cesium zinc bromide Cs2ZnBr4 (#62); r2SCAN+rVV10; E_f: -1.68 eV atom⁻¹
Hf2CuIn intermetallic (#123); r2SCAN; E_f: -0.16 eV atom⁻¹
thallium lanthanum zinc telluride TlLaZnTe3 (#63); r2SCAN+rVV10; E_f: -1.03 eV atom⁻¹
FeCoRh2 intermetallic (#119); r2SCAN; E_f: -0.03 eV atom⁻¹
C8H8BrNOTe (#15); r2SCAN+rVV10; E_f: -0.05 eV atom⁻¹
CsNaSr2Cl6 (R3); r2SCAN+rVV10; E_f: -2.60 eV atom⁻¹
In7Sn intermetallic (#225); r2SCAN; E_f: 0.03 eV atom⁻¹
Ta6Mo5Ni (Immm); r2SCAN; E_f: -0.18 eV atom⁻¹
Sr3Ca5Mn7FeO24 (#8); r2SCAN+U; E_f: -2.47 eV atom⁻¹
Cs2GeCl5F (#107); r2SCAN+rVV10; E_f: -1.95 eV atom⁻¹
Pd4Pt2Zn intermetallic (#12); r2SCAN; E_f: -0.22 eV atom⁻¹
tantalum iridium boride Ta2IrB2 (#127); r2SCAN; E_f: -0.76 eV atom⁻¹
Ba5As2OSe (Cmc21); r2SCAN+rVV10; E_f: -1.89 eV atom⁻¹
CaPaNb2O8 (I-4); r2SCAN; E_f: -3.29 eV atom⁻¹
calcium cobalt iridium boride CaCoIrB2 (#119); r2SCAN; E_f: -0.50 eV atom⁻¹
copper gold germanide Cu2Au6Ge (#12); r2SCAN; E_f: 0.05 eV atom⁻¹